Calculated properties

Sr2Ge(001)/Nd2O2Se(01-11) heterojunction by r2SCAN+rVV10 with HSE06 band edges (remark: 4f levels left out) => valence offset (film less substrate) 2.00 eV, conduction offset (film less substrate) -0.20 eV